At the PBE level, tetragonal BaSrHf₂O₆ (space group P4/mmm) (P4/mmm order with 67% unlike pairs) shows a ΔE relative to the P4/mmm ordered structure (33% unlike pairs) of 1.907 meV/atom.
According to r2SCAN, monoclinic LaYLu₂O₆ (space group Pm) (+1% uniaxial strain along [100]) has a mean transverse strain ε_trans of -0.269 %.